Computed values

DFT (r2SCAN) gives Si3Ge (P-4m2) with Sb on 0.521% of the Si sites (1.9×10²⁰ cm⁻³) (ordered alloy, periodic array of neutral dopants, site beside 2 Si and 2 Ge, at the undoped r2SCAN lattice, site symmetry mm2, no spin-orbit coupling) (remark: not checked against measurements; another form is close in energy, and other methods may prefer it) an energy of the conduction valley at 0.33 of the way from Γ to Z relative to the band edge in the undoped host of 0.189 eV and a change on doping in the energy of the conduction valley at 0.33 of the way from Γ to Z relative to the band edge of 0.001 eV.